The (0 0 1) surface plane of InAlPSb (space group P21/m, monoclinic) (9.7 Å film) was studied in r²SCAN+SOC, where its surface energy γ equals 0.30 J m⁻².
A neutral In vacancy (site 1 of 2) in In2AlBSb4 (space group P1) (32-atom cell) was studied in HSE06, where its DOS within ~0.4 eV of EF equals 0.194 states/eV per atom.
The (11-20) surface plane of Ir3Si2 (space group P-3m1, trigonal) (4.0 Å film) was studied in HSE06 (remark: doubtful: it includes the strain energy of another functional's geometry), where its surface energy γ equals 2.63 J m⁻².
Within PBEsol, substitutional Pt on the Ag site (next to 12 Ag) in AuAg7 (space group Fm-3m, cubic) (1 in 28) is found to have a substitution energy of 0.02 eV.